Calculated properties

orthorhombic ThSr2H8 in No. 71, at 300 K; r2SCAN; force from third-order IFCs as % of that from second-order IFCs at classical thermal displacements 17; four-phonon scattering as a percentage of all scattering of heat-carrying phonons 6; 100 × κ_C/(κ_P + κ_C) 4
orthorhombic In2Ba in No. 74; HSE06 + SOC; intrinsic Seebeck coefficient at 300 K with DOS scattering -11 uV/K; intrinsic Seebeck coefficient at 600 K with DOS scattering -15 uV/K; intrinsic Seebeck coefficient at 900 K with DOS scattering -11 uV/K
orthorhombic Bi3Sr2 in No. 52, hole carriers; HSE06 + SOC; Seebeck coefficient at 900 K and a carrier concentration of 1e+18 cm⁻³ -14 uV/K; Seebeck coefficient at 900 K and a carrier concentration of 1e+19 cm⁻³ -14 uV/K; Seebeck coefficient at 900 K and a carrier concentration of 1e+20 cm⁻³ -14 uV/K; Seebeck coefficient at 900 K and a carrier concentration of 1e+21 cm⁻³ -16 uV/K
monoclinic Al2Mg2BaN4 in No. 8, at 300 K; r2SCAN; lattice thermal conductivity κ_L in the a direction 12 W/m-K; κ_ph ∥ b 17 W/m-K; κ_L,c 10 W/m-K
SrFeTeO6 in C2; r2SCAN+U; Sr rms displacement from equilibrium along a, ⟨u_a²⟩^(1/2), at 298 K 0.096 Å; rms displacement u_rms of Sr along [010] at T = 298 K 0.101 Å; rms displacement of Sr along c at 298 K 0.079 Å; Fe rms displacement from equilibrium along a, ⟨u_a²⟩^(1/2), at 298 K 0.072 Å; rms displacement u_rms of Fe along [010] at T = 298 K 0.068 Å; rms displacement of Fe along c at 298 K 0.090 Å
baddeleyite-type ScOF; r2SCAN (remark: without LO-TO splitting); top zone-centre optical mode 677 1/cm
tetragonal ZnLaSbO in No. 129; r2SCAN; average phonon frequency 173 1/cm; θ_D (from mean phonon frequency) 332 K; widest gap in the phonon density of states 51 1/cm; zero-point energy 32.2 meV per atom; constant-volume specific heat capacity at 298 K 0.270 J/(g K)
rhombohedral Bi2Sr3 in No. 148, at 600 K; r2SCAN+rVV10 (remark: metallic, and in good metals electrons carry most of the heat; the lattice part leaves out scattering by electrons, so may be too high); grain-interior phonon thermal conductivity parallel to a at 100 nm grain size 0.46 W/m-K; lattice thermal conductivity along the b axis within a single 100 nm grain 0.46 W/m-K; lattice contribution to the thermal conductivity along c within one grain of size 100 nm 0.42 W/m-K
Ti2MnPt in P4/mmm; PBEsol + SOC; electrical resistivity at 300 K 37 μΩ-cm
TaPtAl in F-43m, holes; r2SCAN + SOC (remark: The undoped crystal's own electrons and holes change the coefficient by 10 μV/K or more up to 10¹⁸ per cm³ at 600 K and up to 10¹⁹ at 900 K, and the second set's often at heavier doping and lower temperature too. Those values hang on the gap, and on giving electrons and holes the same relaxation time. HSE06 gives these bands a gap of 1.12 eV); maximum S²σ/τ at 300 K 25 ×10¹⁰ W/(m K² s); maximum S²σ/τ at 600 K 54 ×10¹⁰ W/(m K² s); maximum S²σ/τ at 900 K 83 ×10¹⁰ W/(m K² s)
hexagonal AuPrGe in No. 186; HSE06; intrinsic σ/τ along the a axis at 300 K 110 ×10¹⁸ per Ω m s; intrinsic σ/τ along the a axis at 600 K 120 ×10¹⁸ per Ω m s; intrinsic σ/τ along the a axis at 900 K 120 ×10¹⁸ per Ω m s; c-axis electrical conductivity per relaxation time σ/τ of the undoped material at 300 K 40 ×10¹⁸ per Ω m s; c-axis electrical conductivity per relaxation time σ/τ of the undoped material at 600 K 47 ×10¹⁸ per Ω m s; c-axis electrical conductivity per relaxation time σ/τ of the undoped material at 900 K 55 ×10¹⁸ per Ω m s
BaPt in P63/mmc; PBEsol + SOC; energy of the highest-frequency phonon mode 19 meV